Compound & System & Functional & Shortest Sb–C distance around Sb (×4) [angstrom] & Spring constant along the Sb–C axis for each of the 4 nearest C atoms [eV/Å²] \\
\hline
diamond (C) & substitutional Sb impurity (Sb_C), in the q = +1 charge state & DFT-r2SCAN & 1.88 & 36.1 \\